First-principles data

Compound; Symmetry; System; Method; Remark; E_form [eV]
MgCd2HgTe4; P3m1; neutral Te vacancy (next to 1 Hg and 3 Mg), 32-atom cell, from the pure elements; r²SCAN; -; 2.33
Tl₂SiSe₃; P1̄, no. 2; neutral selenium vacancy (VSe) (site 1 of 3), 36-atom cell, μi = μi(pure element); LDA; doubtful: it includes the strain energy of another functional's geometry; 2.01
AgCuIn₂Sn₂S₈; Imm2, no. 44; neutral tin on the sulfur site (SnS) (next to 1 Cu, 1 In and 2 Sn), 28-atom cell, μi = μi(pure element); MACE-MPA-0 (machine-learned potential); -; 1.73
Zr₃TiSeTe₇; P3m1, no. 156; neutral titanium on the tellurium site (TiTe) (site 2 of 7), 36-atom cell, μi = μi(pure element); r2SCAN+SOC; doubtful: it includes the strain energy of another functional's geometry; 3.73
Sc4RhZnGa2; R-3m; neutral Ga-on-Zn antisite, 32-atom cell, from the pure elements; PET-MAD-S 1.6 (machine-learned potential); -; -0.26
Nb5MoC3N3; P3m1; neutral N vacancy (site 3 of 3), 48-atom cell, from the pure elements; MACE-MPA-0 (machine-learned potential); -; 1.06
BN; P6̄m2, no. 187; neutral nitrogen vacancy (VN) (site 1 of 2), 48-atom cell, B-rich growth conditions; r2SCAN+rVV10; -; 5.35
Ba2NbN3; C2/c; neutral N vacancy (site 4 of 4), 24-atom cell, from the pure elements; GGA-PBEsol; -; 3.30
Sn₂Si₉C; P3m1, no. 156; neutral silicon on the tin site (SiSn) (next to 3 C and 1 Si), 36-atom cell, μi = μi(pure element); r²SCAN; -; 0.07
Cd₃Hg₂Se₅; Cm, no. 8; neutral selenium vacancy (VSe) (site 3 of 3), 30-atom cell, μi = μi(pure element); r²SCAN; -; 2.10
Fe₄RhPd₄; I4/mmm, no. 139; neutral rhodium on the palladium site (RhPd), 27-atom cell, μi = μi(pure element); GGA-PBEsol; -; 0.14
Sc3Ni4P4; C2/m; neutral Ni-on-Sc antisite (6-fold site), 33-atom cell, from the pure elements; HSE06; doubtful: it includes the strain energy of another functional's geometry; 3.75